First-principles data

CuNi (space group I4$_1$/amd), (001) facet, 5.2 Å thick layer; r2SCAN+SOC; density of states within about 0.2 eV of the Fermi energy 0.861 states/eV per atom; largest on-site spin moment 0.740 μ_B; maximum absolute site-resolved orbital moment m$_{orb}$ 0.069 μ_B